Computed values

With BEEF-vdW on rev-vdW-DF2 geometries, we obtain for an ordered monolayer of the phosphonic acid C18H39O3P (R-PO(OH)2 → RPO3* + H2, R = octadecyl) on bare Ni(111) substrate (3.21 molecules per nm², 1 per cell) (remark: this kind of calculation missed its lab check; such changes were mostly too negative) a ΔWF upon coating of -0.72 eV.
With DFT-r2SCAN, we obtain for the vacancy-phosphorus pair (v_Si–P_Si) in 4H-SiC (on the hexagonal site of Si and the quasi-cubic site of Si, net spin 3 μB at charge 0 and 2 μB at charge -1, in a metastable form at charge 0) (remark: such energies were too low in their lab check) a vertical optical emission energy, conduction band to defect, charge 0 before capture of 1.02 eV, a Franck-Condon photoionization energy for electron release from charge -1 of 1.55 eV, a photon energy of vertical emission on hole capture at charge -1, if radiative of 1.05 eV and a vertical valence-band-to-defect transition energy, initial charge 0 of 1.59 eV.
With DFT-r2SCAN, we obtain for H_O (one H in an O vacancy) in amorphous In₂O₃, modelled in 150-atom cells (charge +1, with H bonded to In at 1.98 Å, In at 2.08 Å, and 2.61 Å from the nearest O) (remark: a learned potential made the glass; this method's wavenumbers just missed their lab check) a maximum harmonic vibrational wavenumber of H of 1092 cm⁻¹ and a net Bader charge of H of -0.49 e.
Calculations on the band of the O-H stretch of OH bonded to Si (one mode per cell) at the reacting site after the step O-HfCl3* + H2 → O-HfHCl2* + HCl (earlier: HfCl4 binds at O-H and loses Cl as HCl) on (101) surface of α-cristobalite SiO₂ with 4.9 Q³ silanols/nm² (1.6 nm² cell) with r²SCAN+rVV10 (remark: such values missed their lab check in r2SCAN+rVV10; the product may have lower forms) yield a harmonic vibrational frequency of 3793 cm⁻¹, a ν_anh (Morse estimate) of 3605 cm⁻¹ and a ν̃_harm with H replaced by ²H of 2763 cm⁻¹.